IrPdCo2Si2 [P4mm] | PBEsol+SOC | net magnetic moment μ: 0.19 Bohr magnetons per atom
CoPt2Pd(11-20) [R-3m], d_slab = 5.4 Å | WC | net magnetic moment μ: 0.76 Bohr magnetons per atom
KIBr [C2/m] | r²SCAN | electron effective mass m*: 0.98 mₑ
TaNbN [P-3m1], W substituting for Nb, 1 in 8 | r2SCAN+SOC | substitution energy E_sub: 1.56 eV